compound	system	theory	remark	result
O on N's site in a stack of amorphous HfO2 between TiN(001) electrodes	in the electrode's outer plane at interface 1, at a site bonded to 5 Ti, 8.6×10¹³ per cm²	HSE06	one site in one model; not checked against measurements	E$_{f}$(E$_{F}$,electrode) relative to molecular O$_{2}$ and molecular N$_{2}$ -2.35 eV
La on Zr's site in a stack of monoclinic ZrO$_{2}$(010) between TiN(001) electrodes with 5.5 more O per nm²	2.8 Å from the electrode's outer plane at interface 1, at a site bonded to 7 O, 9.2×10¹³ per cm²	PBEsol	one site in one model; includes a wider rearrangement of the stack; not checked against measurements	formation energy at the electrode Fermi level, referenced to dhcp La and hcp Zr 0.53 eV